According to r2SCAN+rVV10, GdSI (Pmmn) has an E_exf (no vdW term) of 1.6 meV Å⁻².